First-principles data

Compound, Space group, Method, Remark, Density of states within about 0.4 eV of the Fermi level [states/eV per atom]
NOZr4, I41md, SCAN+rVV10, "doubtful: the average over energy may be far from the value at the Fermi level itself, and can even change the other way", 0.466